Calculations on the CH3CNCH* + O* → CH2CNCH* + OH* step on the (111) surface of Ir with harmonic transition-state theory on optB88-vdW//rev-vdW-DF2 (remark: the same calculation in rev-vdW-DF2 missed its lab check on barriers) yield a log10 k_fwd (s⁻¹ per site, unit coverages) at 200 °C of 2.0, a log10 k_fwd (s⁻¹ per site, unit coverages) at 300 °C of 3.9, a log10 k_fwd (s⁻¹ per site, unit coverages) at 400 °C of 5.2 and a log10 of the reverse rate constant in s⁻¹ at 300 °C, per site at unit coverages of 6.3.
With harmonic transition-state theory on rev-vdW-DF2, we obtain for scission of surface-bound CHNC into surface-bound CH and CN on Ru(10-11) (remark: this method missed its lab check on barriers) a log10 of the forward rate constant in s⁻¹ at 200 °C of 9.9, a log10 of the forward rate constant in s⁻¹ at 300 °C of 10.5, a log10 of the forward rate constant in s⁻¹ at 400 °C of 10.9 and a log10 of the reverse rate constant in s⁻¹ at 300 °C, per site at unit coverages of -3.3.
With B2GP-PLYP-D3(BJ)//ωB97X-D3(BJ), we obtain for the gas-phase dissociative electron attachment e⁻ + WI2 → WI + I⁻ (remark: not checked against measurements) a 0 K thermochemical threshold energy of 0.43 eV.
Calculations on a Zn atom (bonded to 4 O; 3.74 Å from the defect) at an O vacancy holding two H (charge +2; as one H on metal and a hydroxyl; the missing O was bonded to 3 In and 1 Ga; nearest metals In at 2.2 Å, In at 2.2 Å, In at 2.3 Å, Ga at 2.4 Å and In at 3.1 Å) in amorphous In-Ga-Zn oxide (In:Ga:Zn = 4:1:1) with LAK on r2SCAN geometries (remark: such values missed their lab check; a learned potential made the glass) yield a zinc-67 quadrupolar coupling C_Q of 22.0 MHz.
Calculations on the gas-phase reaction TiCp2(NEtMe)2 → TiCp2(NEtMe) + NEtMe with a collision-limit estimate on ωB97M(2)//PBE0-D3(BJ) (remark: not checked against measurements) yield a log10 k∞ (s⁻¹), upper bound, 200 °C of -1.0, a log10 k∞ (s⁻¹), upper bound, 300 °C of 2.8 and a log10 k∞ (s⁻¹), upper bound, 400 °C of 5.5.
With r2SCAN+rVV10, we obtain for the band of the rock of SiH3 bonded to Si (2 modes per cell) at the reacting site after the step Si2H6(g) → Si2H5* + H* (at the two atoms of one dimer (bare Si and bare Ge)) on Si (001) (2×1 phase, H-capped elsewhere) (supercell cross-section 2.4 nm²) (remark: the product may have lower forms) a harmonic wave number of the lowest-energy mode in the band of 503 cm⁻¹, a max. harmonic freq. in the band of 515 cm⁻¹, a harmonic frequency (E ⊥ surface) of 512 cm⁻¹ and a harmonic vibrational wavenumber for polarisation in the surface plane of 505 cm⁻¹.
With rev-vdW-DF2, we obtain for the reaction SiFI* → SiF* + I* on Si-terminated C54-TiSi2(111) (remark: this method missed its lab check; the saddle has no imaginary mode on a rigid slab) an Ea from the adsorbed reactant of 0.34 eV.
Calculations on an O atom (neighbours Ga at 2.04 Å (which has 5 O), In at 2.12 Å (6 O), In at 2.13 Å (5 O), In at 2.49 Å (5 O); 2.61 Å from the defect) at an O vacancy (charge +1; the missing O was bonded to 3 In and 1 Zn; nearest metals In at 2.1 Å, In at 2.3 Å, In at 2.4 Å, Zn at 2.4 Å and Zn at 3.0 Å) in am-InGaZnO4 with LAK on r2SCAN geometries (remark: a learned potential made the glass; it may ionize in a larger cell; this form is never the stable one in HSE06) yield a s-orbital spin population in the atom's PAW sphere of 0.010 electrons and a p-orbital spin population in the atom's PAW sphere of 0.037 electrons.
Calculations on Rh single atom on pristine GaS monolayer, free-standing with r2SCAN+rVV10 (remark: not checked against measurements; may not be converged; a trap on the path costs more to leave) yield a penetration barrier through the sheet from the landing site of 0.20 eV.
With PBE0-D3(BJ) on r2SCAN+rVV10 geometries, we obtain for the reaction Na-O + H2O → Na-OH + H-O of one molecule with one Na-O bond in amorphous Na2Si2O5 (at one 2.48 Å bond picked for a low transition state, with the attacked Na bonded to 4 O, and the leaving O to 1 Si and 3 Na at angles of 96°, 120° and 121° to the bond) (remark: a learned potential made the glass) a calculated band gap Eg at Γ of the pristine host (no molecule present) of 5.85 eV, a calculated supercell band gap at Γ with the unreacted molecule nearby of 6.12 eV and a calculated Γ-point band gap of the product supercell of 6.05 eV.
With HSE06 on r2SCAN geometries, we obtain for an H atom (of a hydroxyl; nearest O at 0.970 and 2.44 Å; its O has Ga at 1.94 Å (which has 4 O), Zn at 2.04 Å (4 O)) at interstitial H (charge +1; as a hydroxyl; nearest metals Ga at 2.5 Å, Zn at 2.5 Å, In at 3.0 Å, Ga at 3.4 Å and In at 3.4 Å) in amorphous mixed oxide of indium, gallium and zinc in the atomic proportions 1:4:1 (remark: such values missed their lab check, which had only other elements; a learned potential made the glass) a ²H QCC (C_Q) of 0.290 MHz and a quadrupolar asymmetry parameter ηQ of 0.03.
With ωB97X-D3(BJ), we obtain for the gas-phase oxidative addition NbCp(CO)3 + HCl → NbHCpCl(CO)3 a Hirshfeld charge q_Nb in reactant 1 of 0.40 e, a Cl–H bond length (reacting bond, second reactant) of 1.28 Å, a second-reactant Mayer bond order for the Cl–H bond that undergoes reaction of 0.99 and a Hirshfeld charge on Cl in the second reactant of -0.13 e.